| Crystal | Symmetry | Case | Method | Remark | Result |
|---|---|---|---|---|---|
| PbTe | Fm-3m, cubic | (111) CTB centred on an anion layer, repeated every 30 Å | r²SCAN | not checked against measurements | calculated band gap narrowing 0.085 eV; valence band edge relative to the perfect crystal's 0.033 eV; conduction band edge relative to the perfect crystal's -0.052 eV |
| Pb2ZrTiO6 | R3m, rhombohedral | phosphorus at the titanium position (P_Ti) | DD-RSH-CAM | this method missed its lab check | highest stable charge 1 e; lowest stable charge -1 e |
| NH3-induced Si–H bond breaking in the silicon model cluster Si(SiH3)3–H in water | - | 3 further explicit waters, etchant at 1 mol/L, direct path with no adduct | ωB97M-V/C-PCM//B3LYP-D4 | this method missed its lab check | Gibbs energy barrier at 25 °C (largest rise from the reactants or any minimum reached first) 172.4 kJ/mol; log10 of the Eyring rate per bond in s⁻¹ (25 °C, 1 mol/L of etchant) -17.4 |
| face-centred cubic rhodium with a clean, flat (100) surface | - | primitive surface cell | r²SCAN | not checked against measurements | fraction of electrons reflected into another band 0.21 |
| gas-phase ligand exchange Ru(CH3)Cp(CO)2 + BH3 → RuHCp(CO)2 + BH2CH3 | - | - | PW6B95-D3(BJ)//ωB97X-D3(BJ) | not checked against measurements | reaction enthalpy at 298 K -84.3 kJ/mol |
| Ni2In3 | P-3m1, trigonal | - | RPBE + Boltzmann transport | the same calculation in r2SCAN missed its lab check | phonon-limited resistivity at 295 K (along a) 8.33 μΩ cm; phonon-limited resistivity at 295 K (along c) 12.5 μΩ cm; phonon-limited resistivity at 295 K (averaged over directions) 9.38 μΩ cm |
| H transfer from adsorbed H2O to adsorbed acac, giving Hacac* + OH*, on Ru(10-11) | - | Hacac: acetylacetone (enol), acac: acetylacetonate | RPBE//rev-vdW-DF2 | the saddle is mainly another motion than the bond's breaking | activation barrier from the separately adsorbed reactants 0.60 eV |
| AlN (wurtzite), Mg content 16.7% and Ti content 16.7% of cation sites | - | stress-free, one quasi-random Al32Mg8Ti8N48 cell, single domain | r2SCAN+rVV10 | not checked against measurements | piezoelectric constant e33 1.90 C/m²; piezoelectric constant e31 -0.59 C/m²; piezoelectric constant e15 -0.23 C/m²; piezoelectric constant e31,f of a clamped film -1.48 C/m² |
| AlN (wurtzite), B content 4.17% and Y content 4.17% of cation sites | - | stress-free, one quasi-random Al44B2Y2N48 cell | r2SCAN+rVV10 | - | effective coordination number of N 3.8; mean bond length of N 1.878 Å |
| gaseous CF2=C=CF2⁺ | - | doublet, cation of: tetrafluoroallene | ωB97X-D3(BJ) | - | lowest Hirshfeld spin population on one C atom 0.07; highest Hirshfeld spin population on one C atom 0.78 |
| aqueous cleavage of the Si-O bond of SiF3-OSO2OH (a cluster model of SiO2 in sulfuric acid) by OH⁻ | - | 3 further explicit waters, etchant at 1 mol/L, associative path | r2SCAN-D4/SMD//B3LYP-D4 | this method missed its lab check | Gibbs energy of the reactant complex relative to the separated reactants (25 °C) -135.2 kJ/mol; Gibbs energy of the first intermediate relative to the separated reactants (adduct, 25 °C) -167.6 kJ/mol; Gibbs energy of the second transition state relative to the separated reactants (H transfer, 25 °C) -155.7 kJ/mol; Gibbs energy of the second intermediate relative to the separated reactants (adduct, 25 °C) -177.4 kJ/mol; Gibbs energy of the third transition state relative to the separated reactants (Si-O breaks, 25 °C) -158.5 kJ/mol; Gibbs energy of the product complex relative to the separated reactants (25 °C) -181.0 kJ/mol |
| AcBbA BcCaB structure of bilayer α-In2Se3 with octahedral sides out and tetrahedral sides in | - | at +2% biaxial strain, sites lettered from the bottom, anions in capitals | rev-vdW-DF2 | not checked against measurements; a layer's own planes slip at some shifts, so it may keep its form only by symmetry; sensitive to the choice of valence shells | interlayer spacing between the facing atomic planes 3.001 Å |